Computed values

HSE06 hybrid DFT gives chalcopyrite AgAlSe₂ an elastic stiffness coefficient c44 of 24.96 GPa, a Poisson's ratio ν_H in the Hill approximation of 0.347, an aggregate compressional wave velocity V_P of 4.098 km s⁻¹, a v_t (polycrystal) of 1.982 km s⁻¹ and an elastic-constant Debye temperature T_D of 227.7 K.

HSEsol gives a (010)-oriented Al1 C4 Ti1 V2 surface (C2/m) (film 4.4 angstroms in thickness) (remark: doubtful: it includes the strain energy of another functional's geometry) an E_surf of 3.56 J m-2.

r2SCAN+D3(BJ) gives Sn1 Ta2 Te6 (P1̄) a cell volume per atom of 29.1 Å3/atom.

vdW-DF-cx gives a (100)-oriented MoSi2-type Au₂Al surface (I4/mmm) (film 6.7 angstroms in thickness) (remark: doubtful: it includes the strain energy of another functional's geometry) an E_surf of 1.70 J m-2.

HSE06+D3(BJ) gives a neutral Bi vacancy (next to 1 Se and 5 Te) in Bi3Sb3Se2Te7 (P1) (30-atom cell) a theoretical largest E_g near the Fermi energy of 0.563 eV and a theoretical highest occupied to lowest unoccupied eigenvalue gap of 0.000 eV.

r2SCAN meta-GGA predicts that Co1 Nb1 P1 (Pnma) has a cell volume per atom of 12.6 Å3/atom.

HSE06 hybrid DFT gives C1 Ge5 Pb1 Si4 Sn1 (R3) a D(E) averaged from about 0.4 eV below to about 0.4 eV above E_F of 0.076 states/eV per atom.

AM05 predicts that a (112̄0)-oriented In3 Ni2 surface (P3̄m1) (film 4.4 angstroms in thickness) (remark: doubtful: the k-mesh, or the interpolation on it, may be too coarse) has a work function Φ of 4.05 eV.